{"formula": "ZrAgGa2", "sg": "P4/mmm", "xc": "OFR2", "volume per atom [A^3/atom]": 17.1}
{"formula": "WTi3C4", "sg": "P-6m2, no. 187", "xc": "PBEsol+DMFT", "largest paramagnetic-state d-shell local moment at long times [μB]": 0.144, "max. d-shell μ_inst [μB]": 1.519, "ratio of the quasiparticle effective mass to the band mass": 1.093}
{"formula": "BeZn2Ge3As6", "sg": "C2", "xc": "optPBE-vdW", "calculated VBM–CBM gap [eV]": 0.00}
{"formula": "RuNiCuGa", "sg": "F-43m, no. 216", "xc": "DFT (PBEsol)", "K0 [GPa]": 211}
{"formula": "CoTeI", "sg": "Pmmn, no. 59", "case": "at 1 GPa", "xc": "optB88-vdW", "electronic DOS in a window of about ±0.2 eV centered on the Fermi energy [states/eV per atom]": 0.474}
{"formula": "KRbNaInF6", "sg": "F-43m, no. 216", "xc": "GW (G0W0@r2SCAN)", "calculated VBM–CBM gap [eV]": 9.57}
{"formula": "ZnSiO3", "sg": "R3c, no. 161", "experiment": "ZnSiO3 (amorphous): refractive index 1.65 (at 589 nm)", "xc": "DFT (PBEsol)", "lowest Γ-point phonon frequency excluding acoustic modes (imaginary reported as negative) [cm-1]": 104.2, "average high-frequency dielectric constant": 4.064, "κL perpendicular to c at room temperature [W m-1 K-1]": 10.31, "static refractive index n(0) averaged over directions": 2.016, "signed birefringence (nε − nω)": -0.028}
{"formula": "SrCaTe6", "sg": "P-4", "xc": "DFT (r2SCAN)", "remark": "doubtful", "average high-frequency dielectric constant": 13.54, "static refractive index n(0) averaged over directions": 3.680}
{"formula": "CaCo2O6", "sg": "P-31m, no. 162", "xc": "DFT (PBEsol)", "crystal density [g/cm3]": 4.217, "average nearest-neighbor distance [Å]": 1.877, "unit-cell parameter a [Å]": 4.813, "lattice parameter c [Å]": 4.984, "average Co-site bond length (6 nearest neighbors) [Å]": 1.819}
{"formula": "BaZnO2", "sg": "Cmcm, no. 63", "xc": "DFT (PBEsol)", "average high-frequency dielectric constant": 4.582, "static refractive index n(0) averaged over directions": 2.141}
{"formula": "Ga7P2N3Sb2", "sg": "R3m, no. 160", "xc": "DFT (PBEsol)", "electronic DOS in a window of about ±0.4 eV centered on the Fermi energy [states/eV per atom]": 0.234}
{"formula": "SrAgO2", "sg": "P4/mmm, no. 123", "case": "+0.8% uniaxial strain along [001]", "xc": "DFT (r2SCAN)", "electronic DOS in a window of about ±0.2 eV centered on the Fermi energy [states/eV per atom]": 0.151, "Fermi velocity averaged over the Fermi surface [10⁵ m/s]": 8.498, "elastic strain energy [meV per atom]": 0.405, "uniaxial stress (tension positive) [GPa]": 1.079}
{"formula": "ordered In0.25Ga0.75As0.25Sb0.75", "sg": "R3m, no. 160", "xc": "hybrid DFT (HSE06)", "lowest Γ-point phonon frequency excluding acoustic modes (imaginary reported as negative) [cm-1]": 34.56}
{"formula": "RuNi2Cu", "sg": "P-6m2, no. 187", "case": "+1% biaxial strain in the (11-20) plane, other dimensions held", "xc": "r2SCAN+rVV10", "calculated VBM–CBM gap [eV]": 0.00}
{"formula": "LiScCu4", "sg": "F-43m, no. 216", "xc": "PET-OMAD-S (machine-learned potential)", "K0 [GPa]": 100}
{"formula": "Sc2S2Se", "sg": "Immm, no. 71", "xc": "hybrid DFT (HSE06)", "remark": "without LO-TO splitting", "highest phonon wavenumber at q = 0 (without LO–TO splitting) [cm-1]": 330}
{"formula": "CaAgAl4Ge2", "sg": "R-3m, no. 166", "xc": "PET-OMat-S (machine-learned potential)", "c44 [GPa]": 32.80, "νH": 0.290, "isotropic aggregate VP [km/s]": 5.038, "isotropic aggregate VS [km/s]": 2.741, "θD from the mean sound velocity [K]": 331.1}
{"formula": "TiRu2PtAl2", "sg": "Cmmm", "xc": "optPBE-vdW", "remark": "without LO-TO splitting", "highest phonon wavenumber at q = 0 (without LO–TO splitting) [cm-1]": 332}
{"formula": "In2Ga3NAs4", "sg": "R3m", "case": "+1% biaxial strain in the (0001) plane", "xc": "hybrid DFT (HSE06)", "elastic strain energy [meV per atom]": 2.315, "average in-plane normal stress (+ tensile, − compressive) [GPa]": 1.646}
{"formula": "ordered Mg0.25Cd0.75Se0.25Te0.5S0.25", "sg": "Pm, no. 6", "xc": "DFT (PBEsol)", "harmonic average of the effective mass of holes over crystal directions [m₀]": 0.204, "Hill shear modulus [GPa]": 14.37, "E_VRH [GPa]": 39.03, "largest normal-mode wavenumber at the simulation cell's Brillouin-zone center [cm-1]": 334.7, "ΔH_mix relative to MgCd3SeTe3 (Amm2) and MgCd3SeS3 (Amm2) [meV per atom]": 27.84, "νH": 0.358}
{"formula": "LiLuC2O6", "sg": "R-3", "xc": "DFT (r2SCAN)", "electron band mass [m₀]": 1.04}
{"formula": "ordered LiTa0.5Nb0.5O3", "sg": "Imm2, no. 44", "xc": "hybrid DFT (HSE06)", "calculated minimum direct band gap [eV]": 4.098}
{"formula": "ZrSi2O6", "sg": "C2/m, no. 12", "xc": "OFR2", "E_f [eV/atom]": -2.93}
{"formula": "Ga2Te2Se", "sg": "I4_1md, no. 109", "xc": "PET-OMat-S (machine-learned potential)", "remark": "doubtful: the cell is unstable against strain in DFT", "Hill shear modulus [GPa]": 12.98, "E_VRH [GPa]": 32.15, "c11 [GPa]": 53.96, "c12 [GPa]": 10.23, "c13 [GPa]": 7.32, "c33 [GPa]": 32.48}